Zr2Ir3Al2 [R-3m] by r2SCAN => electronic DOS in a window of about ±0.2 eV centered on the Fermi energy 0.239 states/eV per atom
B5P3Sb2 [R3m] by SevenNet-0+D3(BJ) (machine-learned potential) => minimum optical phonon frequency ω_min at the Γ point (imaginary modes negative) 63.57 cm⁻¹
Ni5GeAs [P4/mmm] by AM05 => electronic DOS in a window of about ±0.2 eV centered on the Fermi energy 0.612 states/eV per atom
Ti2Sn [P-62m] by r2SCAN => ΔHf -0.20 eV atom⁻¹
Mn3Sn [Pm-3m] by r²SCAN+rVV10 (remark: not the ground state) => magnetic moment 2.77 μB per atom
CsNaMgSe2 [I-4m2] by HSE12 => computed E_gap 3.38 eV
BaAuZn2 [R3m] by PBEsol+SOC => electronic DOS in a window of about ±0.2 eV centered on the Fermi energy 0.541 states/eV per atom, mean magnitude of the group velocity on the Fermi surface 5.467 10⁵ m/s
Pt2PdAl [P4/mbm] by PBEsol => electronic DOS in a window of about ±0.4 eV centered on the Fermi energy 0.625 states/eV per atom, Voigt–Reuss–Hill shear modulus 61.37 GPa, E_VRH 168.4 GPa, elastic stiffness constant C11 341.1 GPa, elastic stiffness constant C12 147.3 GPa, elastic stiffness constant C13 188.3 GPa
Mg2CdIr9 [Imm2] by r2SCAN => ρ 17.88 g/cc, mean distance to the closest neighbouring atom 2.675 Å, lattice parameter a 8.259 Å, lattice parameter b 8.870 Å, c-axis lattice parameter 4.796 Å, Mg–neighbour distance averaged over the 12 closest atoms 2.743 Å
Na2HgSiS4 [I-42m] by MACE-MPA-0 (machine-learned potential) => ΔHf -0.76 eV atom⁻¹
BaK2HfSe3S [P1] by PBEsol (remark: doubtful) => direction-averaged hole mass mh (harmonic mean) 2.212 m_0
SrHSI [P63mc], on the lattice of SrHSBr by HSE06 (remark: without LO-TO splitting) => highest optical phonon frequency at Γ 2712 cm⁻¹
ZnF2 [R-3m] by rev-vdW-DF2 => minimum optical phonon frequency ω_min at the Γ point (imaginary modes negative) 262.1 cm⁻¹, mean phonon thermal conductivity κph at a temperature of 300 K 4.084 W/(m K), basal-plane (⊥ c) lattice thermal conductivity at T = 300 K 5.231 W/(m K), κl,avg (300 K, no isotope scattering) 4.111 W/(m K)
RhCu3Ag [Cm] by PBEsol => mean atomic volume 12.9 Å³/atom
Al7P2As3Sb2 [R3m], +3% biaxial strain in the (10-10) plane, other dimensions held by HSE06 => computed E_gap 0.89 eV
ScAlB2N4 [Pm] by SevenNet-0 (machine-learned potential) => mean atomic volume 8.8 Å³/atom
CdHgZn3S3Te2 [Cm] by optPBE-vdW (remark: doubtful: the gap is so narrow that the bands may be crossed or inverted) => computed smallest valence-to-conduction band gap at the same k-point 0.196 eV
InHBr2 [P63/mmc] by r²SCAN+D3(BJ) => mean atomic volume 21.0 Å³/atom
TaV5Se4 [Cmmm] by LDA => electronic DOS in a window of about ±0.4 eV centered on the Fermi energy 0.868 states/eV per atom
KLaTi2O6 [C2/m] by PBEsol => speed of sound (shear waves, polycrystal) 3.285 km s⁻¹, θD from elastic constants 429.5 K
SnSi4Ge2C [Cm], -4.5% biaxial strain in the (001) plane by optPBE-vdW (remark: without LO-TO splitting) => highest optical phonon frequency at Γ 738 cm⁻¹
PtSSe [C2/m], -1.2% biaxial strain in the (100) plane by r²SCAN+D3(BJ) => minimum optical phonon frequency ω_min at the Γ point (imaginary modes negative) 101.5 cm⁻¹
post-perovskite CaSnO3, +1% uniaxial strain along [100] by r²SCAN+D3(BJ)-ATM (remark: without LO-TO splitting) => highest optical phonon frequency at Γ 700 cm⁻¹
AsOF [Pna21], +3% uniaxial strain along [001] by rVV10 (remark: doubtful: it relaxed to a cell whose proportions differ from the given one's by over 8%) => minimum optical phonon frequency ω_min at the Γ point (imaginary modes negative) 55.77 cm⁻¹
Ti2TaCu6 [P6/mmm] by r2SCAN => ab-plane electron-phonon resistivity at 300 K 26.05 uOhm cm, phonon-limited electrical resistivity ρc at 300 K 12.34 uOhm cm, λep 0.345, electronic mean free path ℓ at 300 K 6.915 nm
Cs2MoO2S2 [C2/c] by PBEsol => minimum optical phonon frequency ω_min at the Γ point (imaginary modes negative) 27.02 cm⁻¹, ⟨ε∞⟩ 3.455, orientationally averaged refractive index in the long-wavelength limit 1.859
SrGe2Te3 [P-3m1] by LDA => mean atomic volume 28.4 Å³/atom
CrCu5 [P4/mmm], on the lattice of CrNi5 by PBEsol => minimum optical phonon frequency ω_min at the Γ point (imaginary modes negative) 114.2 cm⁻¹
Y4RuNi3 [P4/mmm] by HSE06 => electronic DOS in a window of about ±0.2 eV centered on the Fermi energy 0.474 states/eV per atom
Ni2AlSi [Fm-3m] by r²SCAN+rVV10 => electronic DOS in a window of about ±0.2 eV centered on the Fermi energy 0.275 states/eV per atom, mean magnitude of the group velocity on the Fermi surface 8.429 10⁵ m/s
MnFeZn4 [P4/mmm] by r2SCAN => lattice parameter a 2.711 Å, c-axis lattice parameter 11.12 Å, ρ 7.569 g/cc, mean distance to the closest neighbouring atom 2.653 Å, distance from manganese to the closest atom in its first coordination shell 2.698 Å, longest center-to-vertex distance in the Mn coordination polyhedron 2.711 Å
In3GaTeSeS2 [Cm] by SCAN => computed E_gap 0.88 eV